Within ωB97X-D3(BJ), the gas-phase reaction HfCpCl3 + Si(O)(OSiH3)2 → Hf(OSi(OSiH3)2(cyclo[CHCHCHCHCH]))Cl3 (second reactant: a molecular model of a silanone, which is an Si=O; surface modeled: silica) is found to have a Hf–C bond distance (reacting bond, first reactant) of 2.47 Å, a Mayer bond order in reactant 1 of the Hf–C bond involved in the reaction of 1.82 and a Hf Hirshfeld charge (first reactant) of 0.56 e.
the gas-phase reaction HfCpCl3 + cyclo[NHSiH2NHSiH2] → Hf(cyclo[NSiH2NHSiH2])Cl3 + CpH (second reactant: a molecular model of a silazane ring of two Si; surface modeled: silicon nitride) was studied in ωB97X-D3(BJ), where its Hf–C bond distance (reacting bond, first reactant) equals 2.47 Å, its Mayer bond order in reactant 1 of the Hf–C bond involved in the reaction equals 1.82 and its Hf Hirshfeld charge (first reactant) equals 0.56 e.
the gas-phase reaction Hf(CH3)2Cp2 + cyclo[NHSiH2NHSiH2] → Hf(NHSiH2NHSiH2(cyclo[CHCHCHCHCH]))(CH3)2Cp (second reactant: a molecular model of a silazane ring of two Si; surface modeled: silicon nitride) was studied in ωB97X-D3(BJ) (remark: the new group bends back onto the metal, which a surface may not allow), where its Hf···C separation in the product after cleavage of this bond equals 5.44 Å, its Mayer bond index for the cleaved Hf-C bond in the product equals 0.00, its length of the newly formed Hf–N bond in the product equals 2.11 Å, its Mayer bond order of the new Hf-N bond in the product equals 0.91, its length of the newly formed Si–C bond in the product equals 1.90 Å and its Mayer bond order of the new Si-C bond in the product equals 0.92.
the gas-phase ligand exchange HfI4 + Al(CH3)3 → Hf(CH3)I3 + Al(CH3)2I was studied in ωB97X-D3(BJ), where its Hf-C distance (new bond, first product) equals 2.16 Å, its Mayer bond index for the Hf-C bond formed in the first product equals 1.14, its first product's Hirshfeld charge on hafnium equals 0.49 e, its newly formed Al–I bond distance in product 2 equals 2.47 Å, its Mayer bond order between the newly bonded Al and I atoms in the second product equals 1.13 and its Hirshfeld charge on Al in the second product equals 0.53 e.
Within ωB97X-D3(BJ), gaseous HfMe4 (name: tetramethylhafnium) is found to have a hafnium–carbon distance (centre to ligand) of 2.217 Å, a C-Hf-C bond angle (min.) of 109 degrees and a widest angle at hafnium between two Hf–C bonds of 110 degrees.
Within ωB97X-D3(BJ), the transition state of the gas-phase reaction Hf(MeCp)2(CH3)2 + HOSiH2OSiH2OH → Hf(OSiH2OSiH2OH)(MeCp)(CH3)2 + MeCpH (singlet path, step 1 of 2; path: direct proton transfer from the second OH; second reactant: a molecular model of a pair of neighbouring silanols; surface modeled: silica; MeCpH: 1-methylcyclopentadiene) is found to have a distance between the Hf and C atoms whose bond is broken in the reaction of 2.72 Å, a bond order (Mayer) of the Hf–C bond broken on going from reactants to products of 0.75, a H-O distance (shorter bond that the reaction breaks) of 0.97 Å, a H-O Mayer bond order (shorter bond that the reaction breaks) of 0.86, a H-O distance (longer bond that the reaction breaks) of 1.30 Å and a H-O Mayer bond order (longer bond that the reaction breaks) of 0.30.
the gas-phase reaction Hf(N(CH3)2)3Cp + SiH3OH → Hf(N(CH3)2)3(OSiH3) + CpH (second reactant: a molecular model of a lone silanol, in its smallest model; surface modeled: silica) was studied in ωB97X-D3(BJ), where its Hf–C bond distance (reacting bond, first reactant) equals 2.51 Å, its Mayer bond order in reactant 1 of the Hf–C bond involved in the reaction equals 1.60, its Hf Hirshfeld charge (first reactant) equals 0.63 e, its r(H-O) for the reacting bond of reactant 2 equals 0.96 Å and its Mayer bond order of the reacting H-O bond in the second reactant equals 0.94.
the transition state of the gas-phase reaction Hf(CH3O)3Cp + HOSiH2OSiH2OH → Hf(OSiH2OSiH2OH)(CH3O)3 + CpH (singlet path, step 1 of 2; path: direct proton transfer from the second OH; second reactant: a molecular model of a pair of neighbouring silanols; surface modeled: silica) was studied in ωB97X-D3(BJ), where its distance between the Hf and C atoms whose bond is broken in the reaction equals 2.69 Å, its bond order (Mayer) of the Hf–C bond broken on going from reactants to products equals 0.51, its H-O distance (shorter bond that the reaction breaks) equals 0.97 Å, its H-O Mayer bond order (shorter bond that the reaction breaks) equals 0.87, its H-O distance (longer bond that the reaction breaks) equals 1.25 Å and its H-O Mayer bond order (longer bond that the reaction breaks) equals 0.35.
the gas-phase reaction Hf(CH3)2Cp2 + cyclo[NHSiH2NHSiH2] → Hf(cyclo[NSiH2NHSiH2])(CH3)Cp2 + CH4 (second reactant: a molecular model of a silazane ring of two Si; surface modeled: silicon nitride) was studied in ωB97X-D3(BJ), where its Hf–C bond distance (reacting bond, first reactant) equals 2.25 Å, its Mayer bond order in reactant 1 of the Hf–C bond involved in the reaction equals 1.07 and its Hf Hirshfeld charge (first reactant) equals 0.53 e.
Within ωB97X-D3(BJ), gaseous HfMeCl⁻ (doublet, anion of: chloro(methyl)hafnium) is found to have a hafnium–carbon distance of 2.251 Å, a hafnium–chlorine distance of 2.441 Å and a C–Hf–Cl interatomic angle of 152 degrees.
the gas-phase reaction Hf(CH3O)(MeCp)2(CH3) + Si(OH)(NH2)3 → Hf(OSi(NH2)3)(CH3O)(MeCp)2 + CH4 (second reactant: a molecular model of a silanol on nitride; surface modeled: silicon nitride) was studied in ωB97X-D3(BJ), where its Hf–C bond distance (reacting bond, first reactant) equals 2.27 Å, its Mayer bond order in reactant 1 of the Hf–C bond involved in the reaction equals 1.07, its Hf Hirshfeld charge (first reactant) equals 0.56 e, its r(H-O) for the reacting bond of reactant 2 equals 0.96 Å and its Mayer bond order of the reacting H-O bond in the second reactant equals 0.94.
the transition state of the gas-phase reaction Hf(CH3O)(MeCp)2(CH3) + B(OH)(OSiH3)2 → Hf(OB(OSiH3)2)(CH3O)(MeCp)(CH3) + MeCpH (singlet path; second reactant: a molecular model of boron's hydroxyl; surface modeled: silica; MeCpH: 1-methylcyclopentadiene) was studied in ωB97X-D3(BJ), where its breaking Hf–C bond length equals 2.64 Å, its Mayer bond order of the scissile hafnium–carbon bond equals 0.67, its breaking H–O bond length equals 1.27 Å, its Mayer bond order of the scissile hydrogen–oxygen bond equals 0.30, its incipient Hf–O bond distance equals 2.15 Å and its BO_Mayer(Hf–O) of the forming bond equals 0.46.
Within ωB97X-D3(BJ), the gas-phase reaction Hf(CH3)2Cp2 + Si(O)(OSiH3)2 → Hf(OSi(OSiH3)2(cyclo[CHCHCHCHCH]))(CH3)2Cp (second reactant: a molecular model of a silanone, which is an Si=O; surface modeled: silica) is found to have a Hf···C separation in the product after cleavage of this bond of 3.88 Å, a Mayer bond index for the cleaved Hf-C bond in the product of 0.03, a length of the newly formed Hf–O bond in the product of 1.96 Å, a Mayer bond order of the new Hf-O bond in the product of 0.90, a length of the newly formed Si–C bond in the product of 1.88 Å and a Mayer bond order of the new Si-C bond in the product of 0.97.
Within ωB97X-D3(BJ), the gas-phase reaction Hf(CH3)2Cp2 + Si(OH)(OSiH3)3 → Hf(CH3)Cp2(OH) + Si(CH3)(OSiH3)3 (second reactant: a molecular model of a lone silanol; surface modeled: silica) is found to have a Hf–C bond distance (reacting bond, first reactant) of 2.25 Å, a Mayer bond order in reactant 1 of the Hf–C bond involved in the reaction of 1.07, a Hf Hirshfeld charge (first reactant) of 0.53 e, a r(Si-O) for the reacting bond of reactant 2 of 1.63 Å, a Mayer bond order of the reacting Si-O bond in the second reactant of 1.34 and a partial atomic charge (Hirshfeld) on the reacting silicon of the second reactant of 0.61 e.